| crystal | space group | functional | ε′(633 nm) | imaginary part of the dielectric function at 633 nm |
|---|---|---|---|---|
| Rh2SiSb | Pmn2_1 | r2SCAN meta-GGA | 12 | 20 |
| PrAuIn | P-62m | r2SCAN meta-GGA | 1.9 | 24 |
| Mg2YLa5 | I4/mmm | r2SCAN meta-GGA | -12 | 21 |
| InNiSm | P-62m | r2SCAN meta-GGA | 2.8 | 23 |
| In4Ni | Im-3m | r2SCAN meta-GGA | -14 | 14 |
| ordered LaGa0.5Al0.5 | P4/mmm | r2SCAN meta-GGA | -3.7 | 21 |
| BiSn4 | P2_1/c | r2SCAN+rVV10 | -35 | 20 |
| ZnRhGe | I4/mmm | r2SCAN meta-GGA | 10 | 21 |
| Cu2Pt8Sb | C2/m | r2SCAN meta-GGA | -11 | 26 |
| LaNi2P4 | I4/mmm | r2SCAN meta-GGA | 6.3 | 17 |
| ZrTiSi4 | Amm2 | r2SCAN meta-GGA | 11 | 24 |
| ZnAg6Mg2 | P4_2/mnm | r2SCAN meta-GGA | -17 | 3.6 |
| Sc4Ni2PdAg | R-3m | r2SCAN meta-GGA | -0.92 | 8.9 |
| PdCuTe2 | C2/m | r2SCAN meta-GGA | -8.0 | 14 |
| Zr5Ru4Pd | P4/mmm | r2SCAN meta-GGA | 0.68 | 20 |
| AgPdLa2 | P2_1/m | r2SCAN meta-GGA | -3.4 | 11 |